Simulation summary

Crystal & System & Method & Remark & Result \\
\hline
HCl-treated Si(111) (starting termination of one H per top Si, uptake of 2.6 HCl per nm²) & recoil ejection of Cl from the surface, outward normal impulse on an outermost chlorine atom bound to 1 surface silicon atom, recoil energy 3.997 eV, one trajectory in a 1.15 nm² simulation cell at 0 K & r2SCAN molecular dynamics & - & magnetic moment within the Cl's atomic spheres (at 281.07 fs) 0.10 μB \\
initially bare TiN(100), then modified (N replaced by 3 Cl: 1.4 per nm²) & recoil ejection of Cl from the surface, kick along the outward normal to the Cl atom, which has 4 Cl-Ti bonds to the surface and lies 0.95 Å below the highest atom, 0.71 nm² cell at 0 K, one trajectory after a recoil of 4.784 eV & r2SCAN molecular dynamics & the fragment may still share charge with the slab where its flight was stopped & magnetic moment within the Cl's atomic spheres (at 10.17 fs) 0.00 μB; magnetic moment within the Cl's atomic spheres (at 21.81 fs) 0.00 μB; magnetic moment within the Cl's atomic spheres (at 35.2 fs) 0.00 μB; magnetic moment within the Cl's atomic spheres (at 48.24 fs) 0.00 μB; magnetic moment within the Cl's atomic spheres (at 65.08 fs) 0.00 μB; magnetic moment within the Cl's atomic spheres (at 87.53 fs) 0.00 μB \\
initially bare monoclinic HfO2(-111), then modified (added HCl: 3.1 per nm²) & recoil ejection of Cl from the surface, kick along the outward normal to the Cl atom, which has 1 Cl-Hf bond to the surface and is outermost, 1.31 nm² cell at 0 K, one trajectory after a recoil of 6.016 eV & r2SCAN molecular dynamics & the fragment may still share charge with the slab where its flight was stopped & magnetic moment within the Cl's atomic spheres (at 10.3 fs) 0.00 μB; magnetic moment within the Cl's atomic spheres (at 19.3 fs) 0.00 μB; magnetic moment within the Cl's atomic spheres (at 29.8 fs) 0.00 μB; magnetic moment within the Cl's atomic spheres (at 41.8 fs) 0.00 μB; magnetic moment within the Cl's atomic spheres (at 53.8 fs) 0.00 μB \\
initially bare Cu(110), then modified (added Cl: 2.8 per nm²) & recoil ejection of Cl from the surface, kick along the outward normal to the Cl atom, which has 2 Cl-Cu bonds to the surface and is outermost, 0.72 nm² cell at 0 K, one trajectory after a recoil of 4.061 eV & r2SCAN molecular dynamics & - & magnetic moment within the Cl's atomic spheres (at 13 fs) 0.00 μB; magnetic moment within the Cl's atomic spheres (at 24.46 fs) 0.00 μB; magnetic moment within the Cl's atomic spheres (at 41.22 fs) 0.00 μB; magnetic moment within the Cl's atomic spheres (at 62.52 fs) 0.00 μB; magnetic moment within the Cl's atomic spheres (at 84.13 fs) 0.00 μB; magnetic moment within the Cl's atomic spheres (at 115.39 fs) 0.00 μB \\